An yttrium-for-zirconium substitution (Y_{Zr}) (site 2 of 2) in HfZr3O8 (hafnium zirconium oxide) (space group No. 121) (16.7% Y doping) was studied in WC (remark: doubtful: the moment doesn't fit the electron count, so bands are partly filled on this k-mesh), where its net spin moment of the cell equals 0.859 μB and its largest spin moment on one atom equals 0.073 μB. Within GGA-PBE, the (010) surface plane of MgZn3O4 (magnesium zinc oxide) (space group No. 38) (4.0 Å slab) is found to have a mean distance to the nearest neighbour of 1.925 Å, a distance between the film's outermost nuclei of 2.753 Å and a shortest distance between two atoms of 1.882 Å. Sc4InN5 (scandium indium nitride) (space group No. 87) was studied in GGA-PBE, where its elastic Debye temperature equals 732.8 K. Within PET-MAD-S 1.6 (machine-learned potential), intermetallic Cu2HgZn (space group No. 47) is found to have a volume of 14.3 Å³ per atom. Within AM05, scheelite-type LuVO4 (space group I41/a) (remark: doubtful: it includes the strain energy of another functional's geometry) is found to have a formation energy of -3.03 eV per atom. Within PET-OMat-S (machine-learned potential), a neutral arsenic antisite on the selenium site (As_{Se}) (site 3 of 3) in Ni4As3Se5 (space group No. 146) (24-site supercell, all Δμ = 0 relative to the elemental phases) is found to have a formation energy of -0.21 eV. Within MACE-MPA-0 (machine-learned potential), the (111) surface plane of elemental rhodium (Rh) (10.9 Å slab) is found to have a surface energy of 1.99 J/m². Within rev-vdW-DF2, WTiO4 (space group Imm2) is found to have a density of states within about 0.4 eV of the Fermi level of 0.299 states/eV per atom.